Simulation summary

crystal & symmetry & measured & method & result \\
\hline
TaO2(OH) & P1 & TaO2(OH) (phase not stated): optical gap 4.7 eV (powder, described as N-doped, UV-vis diffuse reflectance) & r2SCAN + SOC & r2SCAN gap with the coupling 3.15 eV \\
Ba3PdTe2O9 & P-3m1 & - & r²SCAN & nearest neighbours (Te–O) 1.95 Å; nearest neighbours (Pd–O) 2.23 Å; nearest neighbours (Ba–O) 2.95 Å \\
LiBaCuAs2 & I-4m2 & - & r²SCAN & absorption of a small sphere in water (400 to 700 nm) 12 μm²/μm³; absorption of a small sphere in water (700 to 1350 nm) 3.1 μm²/μm³ \\
C13H8BrNOS & P21 & - & r2SCAN+rVV10 & elastic constant (C44) 4.7 GPa; elastic constant (C55) 11.0 GPa; elastic constant (C66) 2.8 GPa; elastic constant (C15) 0.6 GPa; elastic constant (C25) 0.4 GPa; elastic constant (C35) 2.8 GPa \\
barium manganese platinum antimonide (Ba2MnPt4Sb3) & P-4m2 & - & r²SCAN & sizes of spin moments (with spin-orbit coupling, Mn) 4.20 μB \\
Ti-Mo-Ni compound Ti2MoNi & Fm-3m & - & r²SCAN & theoretical band gap 0.00 eV \\
Sr-In-Al-Sn compound Sr5In2Al3Sn & P-6m2 & - & r²SCAN & mean Bader charge (Sr) 1.27 e; mean Bader charge (In) -1.58 e; mean Bader charge (Al) -0.27 e; mean Bader charge (Sn) -2.34 e \\
La-Ga-Sn compound La5GaSn2 & I4/mcm & - & r²SCAN & mean Bader basin volume (La) 28.1 Å³; mean Bader basin volume (Ga) 32.1 Å³; mean Bader basin volume (Sn) 44.0 Å³ \\
LiEuYS3 & C2/m & - & r²SCAN & largest spin moment within a sphere 6.78 μB \\
NiZn2Al & Pmmn & - & r²SCAN & field gradient Vzz (Ni) -0.27 ×10²¹ V/m²; field gradient's asymmetry (Ni) 0.28; quadrupole coupling size (Ni) 1.06 MHz; highest NQR line (Ni) 0.536 MHz; field gradient Vzz (Zn) -0.85 ×10²¹ V/m²; field gradient's asymmetry (Zn) 0.70 \\
sodium technetium nitride (Na4TcN3) & Cc & - & r²SCAN & energy above hull 7 meV/atom; cohesive energy 3.45 eV/atom; density 2.97 g/cm³ \\
yttrium molybdenum nitride (YMoN2) & Pnma & - & r²SCAN & electrons per atom (filled shells, Y 4d) 1.5; band centre from the Fermi level (filled shells, Y 4d) -3.52 eV; electrons per atom (filled shells, Mo 4d) 4.5; band centre from the Fermi level (filled shells, Mo 4d) -3.41 eV; electrons per atom (filled shells, N 2p) 4.1; band centre from the Fermi level (filled shells, N 2p) -3.88 eV \\
potassium indium vanadium chloride (K2InVCl6) & P-1 & - & r2SCAN+U+rVV10 shifted to the HSE06 gap & refractive index at long wavelengths 2.00; electronic permittivity 3.98; refractive index at 589 nm 2.00; birefringence at long wavelengths 0.245; birefringence at 589 nm 0.749; onset of direct absorption at 1 per μm 1.73 eV \\
CsBBr3 & Pnnm & - & r2SCAN+rVV10 & formation energy -1.19 eV per atom \\
CsTlIrF6 & P312 & - & r²SCAN & volume 22.9 Å³ per atom \\
Ca-Al compound Ca2Al & I4/mmm & - & r²SCAN & volume 31.2 Å³ per atom \\